Calculated properties

compound	space group	method	result
Sr₂HfO₄	Pbam	r2SCAN	bulk over shear modulus 1.94; longitudinal sound speed 5.55 km/s; transverse sound speed 3.07 km/s; mean sound speed 3.42 km/s; Debye temperature 415 K; minimum lattice thermal conductivity 1.1 W/(m K)
Hf4GeAs	P4/mcc	r2SCAN	mean Bader basin volume (Hf) 18.1 Å³; mean Bader basin volume (Ge) 21.1 Å³; mean Bader basin volume (As) 21.0 Å³
MgAlGe	Pnma	r2SCAN	mean Bader basin volume (Mg) 6.8 Å³; mean Bader basin volume (Al) 13.2 Å³; mean Bader basin volume (Ge) 35.1 Å³
Pt₃Ag₂	P3̄m1	r2SCAN	absorption of a small sphere in water (400 to 700 nm) 19 μm²/μm³; absorption of a small sphere in water (700 to 1350 nm) 3.1 μm²/μm³